Calculated properties

Compound; Symmetry; Method; Crystal density [g/cm^3]; lab value
FeO(OH); Pmn2_1; r2SCAN+U; 4.46; FeO(OH) (orthorhombic): density = 4.28 g/cm³